* disordered RuO$_2$ overlayer on Ru(0001) (3.8 OH per nm², a model of ruthenium's native oxide) versus amorphous SiO$_2$ with 4.1 OH per square nanometre, initial uptake of (cyclopentadienyl)trimethoxohafnium with no inhibitor, at 10 Pa precursor: transition-state theory on rev-vdW-DF2//r2SCAN+rVV10 (no better than guessing on published processes) (remark: this method missed its lab check on sticking probabilities; first steps on ideal surfaces, not a film's selectivity; one patch of a glass that a learned potential made; the slab has a lower form; this approach missed its lab check on selectivity; uptake on oxidised Ru may be too high) log10 of the uptake rate ratio, surface-oxidized Ru versus SiO$_2$, 150 °C 0.0, log10 of the uptake rate ratio, surface-oxidized Ru versus SiO$_2$, 250 °C 0.1, log10 of the uptake rate ratio, surface-oxidized Ru versus SiO$_2$, 350 °C 0.7